First-principles data

Formula	Space group	Method	N(E_F) with SOC [per eV per atom]
PdPt2Te6	P-31m	r²SCAN+rVV10	0.41